Simulation summary

Calculations on CsRb2ReO4 in I-4 (+1.6% biaxial strain in the (001) plane) with r2SCAN yield an energy relative to the unstrained cell of 1.827 meV/atom and a mean in-plane stress, positive in tension of 0.825 GPa. With r2SCAN, we obtain for AlInHg<sub>2</sub>I<sub>4</sub> in P1, triclinic (biaxially strained by +1.5% in the (001) plane) an energy relative to the unstrained cell of 1.072 meV/atom and a mean in-plane stress, positive in tension of 0.290 GPa. With r2SCAN, we obtain for ZnInGe in P4/nmm a volume of 20.4 Å³ per atom. Calculations on CuPdSc<sub>2</sub> in P4/mmm, tetragonal (with the lattice vectors of Sc<sub>2</sub>PdAg) with HSE06 yield a calculated band gap of 0.00 eV. Calculations on CdPbSe<sub>2</sub> in Pmc2<sub>1</sub>, orthorhombic with HSE06 yield a mean electron mass of 0.47 electron masses. Calculations on Cr<sub>2</sub>Mo<sub>6</sub>ZrHf<sub>3</sub> in R3m, rhombohedral with PBEsol yield a density of states within about 0.4 eV of the Fermi level of 0.649 states/eV per atom. With PBEsol, we obtain for SnPd<sub>2</sub>Ca<sub>2</sub> in Immm, orthorhombic a resistivity at 300 K of 15.7 μΩ cm. Calculations on V<sub>2</sub>Zr<sub>4</sub>CN<sub>5</sub> in P3m1, trigonal with PET-OMAD-S (machine-learned potential) yield an energy of formation of -1.39 eV per atom.